Simulation summary

ordered Hf0.5Zr0.5SiSe in Imma
functional: PBEsol
ΔE_mix vs. P4/nmm ZrSiSe and P4/nmm HfSiSe: -0.066 meV atom⁻¹

ordered Hf0.25Zr0.75SiSe in I4mm
functional: LDA
remark: doubtful: it includes the strain energy of another functional's geometry
ΔE_mix vs. P4/nmm ZrSiSe and P4/nmm HfSiSe: -0.272 meV atom⁻¹